DFT results

| Crystal | Space group | Case | Method | Remark | Highest Γ-point phonon frequency [cm^-1] |
|---|---|---|---|---|---|
| monoclinic Ge2S3 | C2/m, no. 12 | - | r²SCAN+rVV10 | without LO-TO splitting | 354 |
| tetragonal magnesium cadmium telluride MgCd3Te4 | P-4m2, no. 115 | same cell size and shape as MgZn3Te4 | GGA-PBEsol | without LO-TO splitting | 318 |
| tetragonal silver scandium selenide AgScSe2 | I-42d, no. 122 | - | PET-MAD-S 1.6 (machine-learned potential) | without LO-TO splitting | 270 |
| tetragonal intermetallic TaZnAl2 | I-4m2, no. 119 | - | HSE | without LO-TO splitting | 370 |
| ZrMnCoGe | F-43m | - | HSE | without LO-TO splitting | 278 |
| tetragonal intermetallic Ir3Zn | P4/mmm, no. 123 | - | vdW-DF-cx | without LO-TO splitting | 216 |
| MoPt | P-6m2 | - | PET-MAD-S 1.6 (machine-learned potential) | without LO-TO splitting | 198 |
| trigonal ZnCd3S3Te | P3m1, no. 156 | - | PET-OMat-S (machine-learned potential) | without LO-TO splitting | 302 |